Calculated properties

compound & space group & theory & volume per atom [Å³/atom] \\
\hline
tetragonal Cs$_2$AuBr & P4/mmm & r²SCAN+rVV10 & 37.9 \\
tetragonal LaMg$_2$Ga$_2$ & P4/mmm & r²SCAN & 23.1 \\
tetragonal WPd$_6$Al & P4/mmm & r²SCAN & 14.7 \\
orthorhombic TaCoGe & Pnma & r²SCAN & 13.8 \\